Crystal	Symmetry	System	Functional	Result
Ni2Ti3(110) slab	P4/mmm	thickness t = 6.3 Å	AM05	theoretical E_g 0.0 eV
CdAg2SiS3Se	Cm	Sb_Se, 1 in every 4 substituted	r2SCAN meta-GGA	theoretical largest gap near E_F 0.349 eV; theoretical ε(lowest unoccupied) − ε(highest occupied) 0.349 eV